Calculated properties

Calculations on ScNi3C (Pm-3m) with DFT-r2SCAN yield a reflectance at 450 nm of 40 %, a reflectance at 550 nm of 41 %, a reflectance at 633 nm of 42 % and a reflectance at 650 nm of 42 %.
With DFT-r2SCAN, we obtain for tetragonal SrAu$_2$GaSn (P4/nmm, #129) a reflectance at 450 nm of 51 %, a reflectance at 550 nm of 65 %, a reflectance at 633 nm of 67 % and a reflectance at 650 nm of 66 %.
With r²SCAN+rVV10, we obtain for orthorhombic Tm$_5$Sb$_3$ (Pnma, #62) a reflectance at 450 nm of 38 %, a reflectance at 550 nm of 37 %, a reflectance at 633 nm of 38 % and a reflectance at 650 nm of 39 %.
Calculations on ZrCoPtZn (F-43m) with DFT-r2SCAN yield a reflectance at 450 nm of 46 %, a reflectance at 550 nm of 49 %, a reflectance at 633 nm of 48 % and a reflectance at 650 nm of 48 %.